First-principles data

| Compound | Symmetry | Theory | Result |
|---|---|---|---|
| CuZnVO4 | Imma, #74 | r2SCAN+U | calculated density 5.50 g/cm^3; ΔE vs. competing phases 52 meV/atom |
| CsHf24Sb20Te8 | P-6m2, #187 | r²SCAN | calculated density 8.38 g/cm^3; ΔE vs. competing phases 26 meV/atom; E_coh per atom 4.90 eV per atom; electronic DOS g(EF) 0.39 per eV per atom |
| (100)-oriented SmPt3Ge surface | P4/nmm, #129 | r²SCAN | WF 4.2 eV |
| LuBi3O6 | I-42m | r²SCAN | calculated density 8.96 g/cm^3; ΔE vs. competing phases 20 meV/atom; E_coh per atom 4.73 eV per atom |